DFT results

orthorhombic Ta2Mn3S8 in Pbam
functional: r2SCAN
calculated band gap of the insulating spin channel: 0.89 eV

Ruddlesden-Popper Ni3Nd4O10 in P2_1/c
functional: r²SCAN+U
remark: 4f levels left out
calculated band gap of the insulating spin channel: 2.92 eV

rhombohedral EuCaAsCl in R3m
functional: r²SCAN+rVV10
calculated band gap of the insulating spin channel: 1.55 eV

trigonal Rb3SrB2O6 in P-3m1
functional: r2SCAN
calculated band gap of the insulating spin channel: 4.10 eV

rhombohedral RuK6F12 in R-3
functional: r2SCAN
calculated band gap of the insulating spin channel: 3.65 eV

monoclinic SnPu2Rb2Se6 in C2/m
functional: r²SCAN+rVV10
calculated band gap of the insulating spin channel: 1.48 eV

tetragonal CrFr2I4 in I4/mmm
functional: r²SCAN+U+rVV10
calculated band gap of the insulating spin channel: 4.00 eV

LiUNpSe4 in Imma
functional: r²SCAN+rVV10
calculated band gap of the insulating spin channel: 2.90 eV